Calculations on C15 ZrW2 with DFT-PBEsol yield a B_0 of 228 GPa.
Calculations on Ti2FeCu (P4/mmm) with DFT-PBEsol yield a B_0 of 173 GPa.
With SevenNet-l3i5 (machine-learned potential), we obtain for CrBiS2 (C2/m) a B_0 of 69 GPa.
Calculations on Ti2PBi (P63/mmc) with vdW-DF2 yield a B_0 of 85 GPa.
With DFT-PBEsol, we obtain for Sr6SnO8 (Fm-3m) a B_0 of 91 GPa.
With PET-OMat-S (machine-learned potential), we obtain for MgLaNi2Bi2 (P-3m1) a B_0 of 72 GPa.
Calculations on MnMoRh2 (P4/mmm) with DFT-PBEsol (remark: not the ground state) yield a B_0 of 211 GPa.
With PET-OMat-S (machine-learned potential), we obtain for LiPt4Ni2Pd2 (Imm2) a B_0 of 177 GPa.